{"compound": "hexagonal Sn3Mg2O8", "space_group": "P63mc", "method": "r2SCAN+rVV10", "hole conductivity effective mass (directional harmonic mean) [m₀]": 3.161}
{"compound": "Hf3Ti5N8", "space_group": "P2/m", "method": "DFT (r2SCAN)", "volume [Å^3/atom]": 10.3}
{"compound": "VSiCSn", "system": "sheet", "method": "RPBE", "remark": "not the ground state; doubtful", "work function [eV]": 4.06}
{"compound": "orthorhombic TiZrSiGe", "space_group": "Pmm2", "system": "+1.5% uniaxial strain along [100]", "method": "DFT (PBEsol)", "longest Ge bond length in the first coordination shell [Å]": 2.986, "average Poisson strain [%]": -0.497}
{"compound": "monoclinic Ti2ZrPb3O9", "space_group": "Cm", "system": "-0.5% biaxial strain in the (001) plane", "method": "WC", "computed band gap [eV]": 2.06}
{"compound": "triclinic BiLi2AsF12", "space_group": "P-1", "system": "-1% uniaxial strain along [001]", "method": "DFT (PBE)", "E(ε) − E(0) [meV per atom]": 0.389, "applied uniaxial stress (σ > 0 for tension) [GPa]": -0.249}
{"compound": "tetragonal NbAs", "space_group": "I41md", "system": "+2.4% biaxial strain in the (001) plane, other dimensions held", "method": "DFT (PBEsol)", "mean nearest-neighbor separation [Å]": 2.637, "min. Nb–1NN distance [Å]": 2.637, "longest Nb bond length in the first coordination shell [Å]": 2.660}
{"compound": "PtSe2", "system": "sheet, on the lattice of ZrSe2", "method": "DFT (PBEsol)", "computed smallest valence-to-conduction band gap at the same k-point [eV]": 1.424}